Crystal & Symmetry & System & Theory & Remark & A_iso(¹⁷⁷Hf) [MHz] & ¹⁷⁷Hf anisotropic hyperfine parameter b (A∥ = a + 2b) [MHz] \\
\hline
hafnon (HfSiO4) & - & scandium substituting for hafnium, charge 0, spin 1/2, about C1 symmetry, nucleus: Hf with 8 O at 2.07 to 2.30 Å, 2.16 Å from the atom with the most spin & PBEsol on HSE06 geometries & a lower, rearranged state exists; the isotropic part lacks core polarization & -10.3 & -0.37 \\
monoclinic HfO2 & P21/c & S on O's site next to Zr on Hf's site, charge -1, spin 1/2, on the O site with 3 Hf at a mean 2.08 Å, about C1 symmetry, nucleus: Hf with 7 O at 2.05 to 2.26 Å, 5.6 Å from the atom with the most spin & DD-PBE0 on HSE06 geometries & hardly checked against measurements for such a metal; the isotropic part lacks core polarization & 6.81 & -0.17 \\
ZrHfO4 & Pc, #7 & fluorine–tungsten defect pair (F_O–W_Hf), polar orthorhombic phase, Hf and Zr in alternate (001) planes, charge -1, spin 1, on the O site with 2 Hf and 1 Zr at a mean 2.11 Å, about C1 symmetry, nucleus: Hf with 7 O at 2.06 to 2.21 Å, 3.18 Å from the atom with the most spin & HSE & hardly checked against measurements for such a metal; the isotropic part lacks core polarization & 1.91 & 0.53 \\